DFT results

formula	space group	system	theory	remark	result
ScMo2Al4	I4/mmm, #139	-	HSE06	doubtful: it includes the strain energy of another functional's geometry	E_f -0.42 eV atom⁻¹
(010) Ga3P2As surface	Cc, #9	17.5 Å thin film	LDA	doubtful: it includes the strain energy of another functional's geometry	specific surface energy 0.90 J/m^2
Ti2NbAl9	I4/mmm	neutral Ti vacancy, 48-atom cell, from the pure elements	PBEsol	-	formation energy 2.65 eV
BaCrNiAs2	I-4m2, #119	V_Cr^× center, 25 atoms per supercell, pure elements as reference	PBEsol	-	formation energy 0.33 eV
1T-SnSe2	-	Ir_Sn center, 1/9 substitution	r²SCAN+D3(BJ)	-	substitutional energy 0.21 eV
Nb6Zr2VCr3	Cmmm, #65	-	HSE06	-	average DOS within approximately ±0.4 eV of the Fermi level 0.806 states/eV per atom; energy of mixing ΔE_mix (reference states: Nb2VCr and Nb2ZrCr, both in space group P4/mmm) 42.84 meV atom⁻¹
BaPdGe3	-	(100) film, about 9 Å thick, with Pt for the outermost Pd	r²SCAN	-	WF 3.75 eV
(10-10) Mg6Pt2Ag surface	P-3m1, #164	11.9 Å thin film	r²SCAN+SOC	-	WF 3.76 eV